First-principles data

At the HSE06 level, AuIn (space group P4/nmm) shows a density of states within about 0.4 eV of the Fermi energy of 0.260 states/eV per atom.
According to r²SCAN+D4, MgCdZnO3 (space group P-3m1) (-3% uniaxial strain along [0001]) has a static dielectric constant of 16.0.
According to MACE-MPA-0 (machine-learned potential), HfTi2ZrN4 (space group P3m1) has a mean atomic volume of 10.7 A^3/atom.
At the r2SCAN level, MgCd4S5 (space group I-4m2) shows a directionally averaged hole effective mass (harmonic mean) of 0.464 mₑ, an arithmetic mean of the Voigt and Reuss shear moduli of 17.81 GPa, a Hill-averaged Young's modulus of 48.72 GPa, a C11 of 91.49 GPa and a C12 of 37.95 GPa.
At the TASK level, monoclinic HgZnCdSe<sub>3</sub> (space group Cc) (-1% uniaxial strain along [010]) shows a calculated lowest direct band-gap energy E<sub>dir</sub> of 1.341 eV.
According to TASK, chalcopyrite CuGaS<sub>2</sub> (space group I-42d) has a calculated band gap of 1.82 eV. In experiments on it, the band gap is 2.53 eV (chalcopyrite, 298 K, direct).
According to HSE06, tetragonal Y<sub>3</sub>Pd<sub>2</sub>Zn (space group P4/mmm) has a density of states within about 0.2 eV of the Fermi energy of 0.505 states/eV per atom.
According to HSE06, tetragonal KBiZr<sub>2</sub>O<sub>6</sub> (space group P4mm) (on the lattice of KBiTi2O6) (remark: doubtful: it relaxed to a cell whose proportions differ from the given one's by over 8%; without LO-TO splitting) has a top zone-centre optical mode of 904 cm^-1.
At the PBEsol level, rhombohedral MgCd<sub>5</sub>Te<sub>6</sub> (space group R3) shows a lowest q = 0 optical phonon frequency ν<sub>opt</sub> (minus sign if imaginary) of 27.91 cm^-1.
At the r2SCAN level, SrZn2 (space group I41/amd) shows a ρλ along the c-axis of 15.54 10⁻¹⁶ Ω m².
At the MACE-MPA-0+D3(BJ) (machine-learned potential) level, tetragonal Ba<sub>2</sub>LuAgO<sub>4</sub> (space group P4/mmm) (remark: without LO-TO splitting) shows a top zone-centre optical mode of 588 cm^-1.
According to rVV10, monoclinic InAl<sub>2</sub>GaTeSe<sub>3</sub> (space group Cm) has a directionally averaged hole effective mass (harmonic mean) of 0.239 mₑ, an arithmetic mean of the Voigt and Reuss shear moduli of 14.39 GPa, a Hill-averaged Young's modulus of 36.71 GPa, a highest zone-center phonon frequency of the computed cell of 346.8 cm^-1, a ΔE<sub>mix</sub> vs. Cm InGa<sub>3</sub>TeSe<sub>3</sub> and Cm InAl<sub>3</sub>TeSe<sub>3</sub> of -14.80 meV atom⁻¹ and an isotropic Poisson ratio (VRH) of 0.276.
At the SOGGA level, monoclinic HfZr<sub>3</sub>SeTe<sub>7</sub> (space group Pm) shows a density of states within about 0.4 eV of the Fermi energy of 0.302 states/eV per atom.
According to PBEsol, orthorhombic Ti<sub>3</sub>N<sub>4</sub> (space group Pnma) (remark: doubtful: the gap is so narrow that the bands may be crossed or inverted) has a calculated lowest direct band-gap energy E<sub>dir</sub> of 0.090 eV.
At the PBEsol level, tetragonal MgCdSi<sub>2</sub>Sb<sub>4</sub> (space group I-4) shows an electron band mass of 0.06 mₑ.
At the r2SCAN level, cubic Mo<sub>6</sub>Sn<sub>2</sub>O (space group Fm-3m) shows a density of states within about 0.2 eV of the Fermi energy of 0.905 states/eV per atom.
At the PBEsol level, cubic TiPtSi (space group F-43m) (at 6 GPa) shows a mean atomic volume of 16.1 A^3/atom.
According to r2SCAN, InGa4P5 (space group R3m) (-1% uniaxial strain along [0001]) has an E(ε) − E(0) of 1.069 meV atom⁻¹ and a uniaxial stress σ (positive in tension) of -1.607 GPa.
At the HSE06 level, tetragonal MnAu (space group P4/mmm) shows a calculated band gap of 0.00 eV. In experiments on MnAu (phase not stated), the band gap is 0 eV (metallic, no gap).
According to HSE06, tetragonal TaVCrRu (space group P4mm) has a mean atomic volume of 13.8 A^3/atom.
At the vdW-DF3-opt1 level, Sr2PdO4 (space group Cmmm) shows a mean atomic volume of 16.6 A^3/atom.
According to PBEsol, rhombohedral Ga<sub>4</sub>NP<sub>2</sub>As (space group R3m) has a formation energy of -0.22 eV atom⁻¹.
At the HSE06 level, cubic TiCu<sub>3</sub> (space group Pm-3m) shows a calculated band gap of 0.00 eV.
According to PET-OMat-S (machine-learned potential), trigonal Sr<sub>2</sub>Zn<sub>2</sub>O<sub>2</sub>SeTe (space group P3m1) (remark: without LO-TO splitting) has a top zone-centre optical mode of 560 cm^-1.